DFT results

Task: estimate the GGA-PBE result for PdPtGeSi [Pm] (cell parameters taken from CoPtGeSi).
Answer: ⟨d<sub>NN</sub>⟩ 2.412 Å and average distance from the Pd site to its 10 nearest neighbors 2.629 Å

Task: estimate the GFN1-xTB (tight binding) result for an ultrathin sheet of zirconium(IV) sulfide (uniaxial strain of -1.5% parallel to the shortest primitive vector).
Answer: total energy per atom referenced to zero strain 1.372 meV/atom and in-plane uniaxial stress (+ tensile, − compressive) -0.715 N/m

Q: What does r2SCAN meta-GGA give for NbIrCo2 [P4/mmm] (remark: without LO-TO splitting)?
A: The maximum zone-center phonon frequency (no LO-TO splitting) is 241 cm^-1.

Task: estimate the r2SCAN meta-GGA result for WSiAs [P4/nmm].
Answer: density of states within about 0.2 eV of the Fermi energy 0.474 states/eV per atom, isotropic shear modulus μ (Hill approximation) 86.20 GPa, modulus of elasticity (Hill average) 222.6 GPa, stiffness matrix element C11 247.0 GPa, stiffness matrix element C12 154.2 GPa and stiffness matrix element C13 127.1 GPa

Q: What does DFT-LDA give for In<sub>2</sub>GaAl<sub>2</sub>N<sub>5</sub> [R3m]?
A: The formation energy is -0.8 eV per atom.

Q: What does MACE-MPA-0 (machine-learned potential) give for Ag<sub>9</sub>InSnBi [Amm2] (ε_[100] = +1.5%, uniaxial)?
A: The volume per atom is 20 Å^3/atom.

Task: estimate the MACE-MPA-0 (machine-learned potential) result for InCu<sub>7</sub>O<sub>4</sub> [P2/m].
Answer: formation energy -0.5 eV per atom

Task: estimate the PBE+U result for K<sub>2</sub>Ni<sub>3</sub>SnF<sub>12</sub> [R-3m].
Answer: lattice parameter a 7.298 Å and lattice parameter c 19.06 Å